First-principles data

Ti2In5 (space group P4/mbm), Ag substituting for Ti, 1 in 8
functional: MACE-MPA-0 (machine-learned potential)
substitution energy: 0.96 eV

tetragonal PbTiO3, As dopant on a Ti site, 1/8 substitution
functional: LDA
remark: doubtful: it includes the strain energy of another functional's geometry
substitution energy: 6.87 eV

TiRh4Zn2Al (space group P4/mmm), V substituting for Ti, 1 in 4
functional: r2SCAN+SOC
substitution energy: 1.25 eV

rhombohedral SrGa2B2O7 (space group No. 155), Al dopant on a B site, 1/8 substitution
functional: PET-OMat-S+D3(BJ) (machine-learned potential)
substitution energy: 0.33 eV